According to PET-OMAD-S (machine-learned potential), AlCu2Ti [P4mm] has an energy of formation of -0.21 eV per atom.